DFT results

| formula | space group | case | method | theoretical bandgap energy [eV] |
|---|---|---|---|---|
| BaPb3S4 | Cmmm | - | HSE06 hybrid DFT | 1.4 |
| HfSnPt2Se8 | P2/m | -2.4% uniaxial strain along [100] | HSE06+D3(BJ) | 0.6 |